| formula | system | functional | result |
|---|---|---|---|
| metathesis reaction TiF4 + BH3 → TiHF3 + BH2F in the gas phase | - | ωB97X-D3(BJ) | Ti-H bond length in the first product (bond formed by the reaction) 1.67 Å; Mayer bond order of the first product's new titanium–hydrogen bond 0.97; Ti Hirshfeld charge (first product) 0.75 e; interatomic distance R(B-F) of the newly created bond in the second product 1.32 Å; Mayer bond order of the second product's new boron–fluorine bond 1.21; B Hirshfeld charge (product 2) 0.26 e |
| gaseous TiH3 | name: titanium trihydride | ωB97X-D3(BJ) | Ti–H interatomic distance (central atom to ligand) 1.733 Å; angle subtended at Ti by two H atoms 120 ° |
| gaseous TiH2F2⁻ | doublet, anion of: difluorodihydridotitanium | ωB97X-D3(BJ) | Ti–H interatomic distance (central atom to ligand) 1.789 Å; Ti–F interatomic distance (central atom to ligand) 1.842 Å; angle subtended at Ti by two F atoms 125 °; F-Ti-H bond angle 106 °; angle subtended at Ti by two H atoms 106 ° |